Computed values

Formula, Space group, System, Method, Remark, Result
ZnSnO3, P2/c, "-3% biaxial strain in the (001) plane, other dimensions held", PBE, -, strain energy per atom 20.93 meV/atom; ⟨σ_∥⟩ (tension positive) -10.14 GPa
Tl2PBr, P4/mmm, -, PBEsol, -, volume 25.0 Å^3/atom
RuTiSr2O6, I4/m, -, LAK, doubtful: it includes the strain energy of another functional's geometry, ΔE_f -2.83 eV/atom
Ti2MoIrSi4, Pm, -, PET-MAD-S 1.6 (machine-learned potential), -, min. optical phonon freq. at Γ (imag. as negative) 111.4 1/cm
SnGe2SiO8, Cmmm, "-1.5% uniaxial deformation along [100], cell otherwise fixed", PBEsol, -, ⟨d_NN⟩ 1.851 Å; minimum distance from Si to its nearest neighbors 1.770 Å; maximum distance from Si to its first-shell neighbors 1.879 Å
CuAgCl2, P3m1, "+3.6% equibiaxial strain in (0001), other strain components zero", AM05, without LO-TO splitting, top zone-centre optical mode 220 1/cm
Sc2CN, R-3m, -, r2SCAN, -, volume 12.1 Å^3/atom
Ga2HgPb2O6, R-3m, -, MACE-MPA-0 (machine-learned potential), -, Hill shear modulus 11.22 GPa; isotropic Young's modulus in the Voigt–Reuss–Hill (VRH) scheme 31.10 GPa; elastic stiffness coefficient c11 99.44 GPa; elastic stiffness coefficient c12 57.76 GPa; elastic stiffness coefficient c13 9.37 GPa; elastic stiffness coefficient c33 75.78 GPa